monoclinic Ba₄Cu in C2/m by r2SCAN+rVV10 (remark: the magnetic order is undecided) => maximum on-site magnetic moment 0.11 μB, magnetisation μ0M 0.01 T, magnitude of the spin polarisation of the Fermi-level density of states 0.00 %